Within HSE06, Ni$_{Zr}$ in monoclinic ZrO$_{2}$ [#14] (charge +1, spin 1/2, about C1 symmetry) (remark: a lower, rearranged state exists) is found to have a total spin population on the Ni atoms of -0.05 electrons, a total spin population on the O atoms of 1.07 electrons and a total spin population on the Zr atoms of -0.02 electrons.